Calculated properties

We ran PBEsol on Ge3S2Se (P-3m1) and found that its E_form is -0.27 eV atom⁻¹. We ran PBEsol on Mn3PO7 (#160) and found that its E_form is -1.77 eV atom⁻¹. We ran PBE on GaNbO4 (P21/c) (remark: doubtful: it includes the strain energy of another functional's geometry) and found that its E_form is -2.15 eV atom⁻¹. When Ge2Sb2Te5 (R3m) is calculated with r²SCAN+rVV10 (remark: doubtful: it includes the strain energy of another functional's geometry), the E_form is -0.08 eV atom⁻¹. Measurements on Ge2Sb2Te5 (layered tetradymite-like, P-3m1) find a formation enthalpy of -96.16 kJ/mol (298 K, silver-saturated, extrapolated from 455-505 K, EMF of galvanic cells).